| compound | space group | case | functional | remark | result |
|---|---|---|---|---|---|
| Sn2SiC | R3m | (11-20) surface, 3.8 Å film | DFT (r2SCAN) | - | specific surface energy 0.57 J/m² |
| Ga4Se3S | P3m1 | I substituting for Se (site 1 of 3), 8.33% I | PBE+D3(BJ) | doubtful | net spin magnetization integrated over the cell 0.111 μ_B; largest atomic spin magnetic moment 0.005 μ_B |